First-principles data

Formula & Case & Method & Remark & Result \\
\hline
free-standing wz-GaN(0001) (bulk space group P6_3mc, thickness of 6 cation layers) & 2×2 cell, adsorbates: OH⁻ (positive face) and H⁺ (negative face), coverage 1 per 35 Å² on each face & r2SCAN+rVV10 & not checked against measurements; without spin, though a triplet is lower in r2SCAN+rVV10; it may have no barrier to the lower form; only metastable & interlayer spacing between cation layers 1 and 2 (numbered from the positively polarized surface) 2.602 Å; interlayer spacing between cation layers 2 and 3 (numbered from the positively polarized surface) 2.586 Å; interlayer spacing between cation layers 3 and 4 (numbered from the positively polarized surface) 2.580 Å; interlayer spacing between cation layers 4 and 5 (numbered from the positively polarized surface) 2.585 Å; interlayer spacing between cation layers 5 and 6 (numbered from the positively polarized surface) 2.599 Å \\
free-standing HfO$_{2}$ slab (parent phase: tetragonal P42/nmc, orientation: (001), cation layers: 6) & Miller indices referred to a 3.6 × 3.6 × 5.2 Å cell, 4 H$_{2}$O adsorbed per 25 Å² surface cell on each side & r2SCAN+rVV10 & not checked against measurements; it may have no barrier to the lower form; only metastable & vertical distance from cation layer 1 to cation layer 2, counted from the surface and averaged over the upper and lower faces 2.572 Å; vertical distance from cation layer 2 to cation layer 3, counted from the surface and averaged over the upper and lower faces 2.577 Å; vertical distance from cation layer 3 to cation layer 4, counted from the surface and averaged over the upper and lower faces 2.577 Å \\
m-Hf$_{0.5}$Zr$_{0.5}$O$_{2}$ ($\bar{1}$11) slab in vacuum (P21/c, 8 cation layers) & layer-by-layer Hf/Zr alternation, 4 O per surface exchanged for F (2 F per O) in a 44 Å² cell & r2SCAN+rVV10 & not checked against measurements & vertical distance from cation layer 1 to cation layer 2, counted from the surface and averaged over the upper and lower faces 3.305 Å; vertical distance from cation layer 2 to cation layer 3, counted from the surface and averaged over the upper and lower faces 3.150 Å; vertical distance from cation layer 3 to cation layer 4, counted from the surface and averaged over the upper and lower faces 3.151 Å; vertical distance from cation layer 4 to cation layer 5, counted from the surface and averaged over the upper and lower faces 3.148 Å \\